With r2SCAN, we obtain for a neutral missing tantalum atom in wolframite-type scandium tantalate (Ta-rich) a formation energy before relaxation of 19.85 eV and a Δμ_tot of 1 μB. Calculations on F on O's site in In2O3 in Pbcn (site 4c at 0 0.96 0.25) with r²SCAN with HSE06 band edges (remark: Its formation energy is below zero at every Fermi level, so either the crystal takes up this defect in bulk, or a competing phase that would limit it isn't listed) yield a (+/0) CTL above the VBM of 2.46 eV and a donor ionization energy (+/0) of 0.01 eV. With r2SCAN, we obtain for a single As ↔ Cr site swap in BaCr2As2 in I4/mmm (charge: 0) a swap energy ΔE_swap for two nearby atoms of 4.01 eV. With r2SCAN, we obtain for the (110) surface of YAu2 in I4/mmm (ending in YAu2 over YAu2) a surface energy per unit area of 1.00 J/m^2. With r2SCAN, we obtain for Zn3Mn3O8 in C2/m a volume per atom of 10.5 Å³ per atom. Calculations on S on N's site next to Sc on Al's site in wurtzite AlN in P63mc with r2SCAN yield a (+/0) CTL above the VBM of 4.31 eV. With r2SCAN, we obtain for a (101) slab of BaPtSn3 in I4mm (terminated by half a layer of Ba, with Sn and Pt beneath) a WF of 2.83 eV. With HSE06, we obtain for copper-site magnesium in CuHg2AlSe4 in I-4 a (+/0) CTL above the VBM of 0.87 eV and a donor ionization energy (+/0) of 0.00 eV. Calculations on Tm on In's site in In4As3P in Pmm2 (site 1b at 0 0.5 0.02, in the growth that favours it most) with r²SCAN+rVV10 with HSE06 band edges yield a defect formation energy at mid-gap of 1.74 eV. With r²SCAN with HSE06 band edges, we obtain for interstitial H in Ba2Bi2O5 in P21/c (in the growth that favours it most) a formation energy (charge +1, Fermi level at VBM) of -1.43 eV and a formation energy (charge -1, Fermi level at VBM) of 3.89 eV. With r²SCAN+U, we obtain for a (111) slab of InWO4 in Cmmm (O-terminated, with O and InW beneath) a W magnetic moment (topmost sites, within atomic spheres) of 0.35 μB. Calculations on antisite tantalum on the copper sublattice in AgCu2TaSe4 in P-42m with r²SCAN+rVV10 with HSE06 band edges yield a number of unpaired electrons in the +2 charge state of 0.00, a number of unpaired electrons in the +1 charge state of 1, a number of unpaired electrons in the 0 charge state of 0.00 and a number of unpaired electrons in the -1 charge state of 1. Calculations on a (001) slab of Ni3Sn in Pmmn (Sn-terminated, with Ni beneath) with r2SCAN yield a surface energy per unit area of 1.44 J/m^2. As measured, Ta2O5 (phase not stated) has a cohesive energy of 7.16 eV per atom (atomization enthalpy at 298 K, from measured heats, thermochemical cycle) and a formation enthalpy of -2100 kJ/mol (298 K). As measured, Ta2O5 (rhombic) has a density of 8.2 g/cm³. With r2SCAN, we obtain for B-tantala in C2/c a distance to the convex hull of 0.0 meV/atom, an atomization energy per atom of 7.39 eV per atom, a D_calc of 8.75 g/cm3 and a formation enthalpy with spin-orbit coupling of -3.085 eV per atom. Calculations on a (203) slab of HfNb8 in C2/m (HfNb8-terminated, with HfNb8 beneath) with r2SCAN yield a vertical relaxation of surface hafnium (negative towards the centre of the slab) of 0.04 Å. Calculations on a (100) slab of Al2AsP in P-4m2 (AlP-terminated, with AlAs beneath and, on the other side, AlAs-terminated, with AlP beneath) with r2SCAN yield a mean specific surface energy of 0.93 J/m^2, a surface LUMO depth below the bulk conduction band minimum of 0.26 eV and a half the trace of the mean surface stress tensor (tensile positive) of 0.6 N/m. With r2SCAN, we obtain for the (10-1) surface of YSc3O in P21/c (ending in Sc over YSc2O) a WF of 3.03 eV. Calculations on a (10-11) slab of Sr3Te2S in P-3m1 (terminated by half a layer of S, with Sr beneath, from the bulk band edges) with HSE06 yield an electron affinity of 2.62 eV. With r2SCAN, we obtain for a neutral missing magnesium atom in Mg6SnO8 in Fm-3m (Mg-rich) a formation energy E_f of 8.98 eV. With r2SCAN, we obtain for the oxygen self-interstitial in A-lanthana a (0/2−) CTL above the VBM of 1.43 eV. Calculations on a (101) slab of powellite (calcium molybdate) (CaO-terminated, with O beneath) with r2SCAN yield a surface energy per unit area of 0.68 J/m^2. Calculations on zirconium-site niobium in ZrSiO4 (zirconium silicate) in I41/amd with r²SCAN with HSE06 band edges yield a zero-phonon line for hole capture in charge state 0 of 3.85 eV, a reorganisation energy λ for hole capture by a centre of charge 0 of 0.75 eV, an average phonon energy for hole capture in charge state 0 of 96 meV, a Huang–Rhys factor (lower bound) for hole capture in the 0 charge state of 7.8, a crossing-point barrier for nonradiative multiphonon hole capture by the center in charge state 0 of 3.20 eV and a PL peak position for radiative hole capture by the 0 charge state of 3.10 eV. Calculations on the (102) surface of ZrCuSiAs in P4/nmm (ending in CuSi over Zr) with r2SCAN yield a surface energy per unit area of 1.35 J/m^2. Calculations on cadmium-site sodium adjacent to tellurium-site phosphorus in zinc-blende cadmium telluride with HSE06 (remark: the host may rearrange around Na_Cd–P_Te(+2); a lower state of Na_Cd–P_Te(+1) may be missing) yield a metastable (2+/+) CTL above the VBM of 0.23 eV and a metastable (2+/+) CTL below the CBM of 1.29 eV. Calculations on a (100) slab of cubic Laves phase CaPd2 (Ca-terminated, with 2 Pd beneath and, on the other side, terminated by 2 Pd, with Ca beneath) with r2SCAN yield a mean specific surface energy of 1.33 J/m^2 and a half the trace of the mean surface stress tensor (tensile positive) of 1.4 N/m. With HSE06, we obtain for an interstitial carbon atom adjacent to an interstitial oxygen atom in diamond cubic silicon in Fd-3m a (+/0) CTL above the VBM of 0.39 eV and a donor ionization energy (+/0) of 0.76 eV. Calculations on a (110) slab of A15 Nb3Si in Pm-3n (Si-terminated, with Nb beneath) with r2SCAN yield a WF of 4.74 eV. Calculations on a (001) slab of Ho3CrB7 in Cmcm (Ho-terminated, with B beneath) with r2SCAN yield a WF of 2.76 eV. Calculations on the (0001) surface of TbAuGe in P63mc (ending in half a plane of Tb over Au) with r2SCAN yield a WF of 2.41 eV. Calculations on a (001) slab of Zr2Pd2GaBi in I-42d (terminated by half a layer of Pd, with Zr beneath) with r2SCAN yield a mean of the two principal surface stresses (tension positive) of 2.0 N/m. Calculations on TlBrF2 in C2/m with HSE06 yield a theoretical monolayer band gap of 3.78 eV. Calculations on antisite sulfur on the silicon sublattice in monoclinic Cu2SiS3 in Cc with r²SCAN with HSE06 band edges (remark: further charges may be stable) yield a number of unpaired electrons in the 0 charge state of 0.00, a number of unpaired electrons in the -1 charge state of 1 and a number of unpaired electrons in the -2 charge state of 0.00.